MgGe₂Si₂Se₂ (R3̄m, rhombohedral) / HSE06+D3 / calculated least direct gap 1.51 eV / density 4.25 g/cm³ / energy above competing phases 27 meV/atom
Ca2Ta2O7 (Fd-3m) / hybrid DFT (HSE06) / calculated least direct gap 3.85 eV / calculated band gap with spin-orbit coupling 3.80 eV / density 6.48 g/cm³ / energy above competing phases 14 meV/atom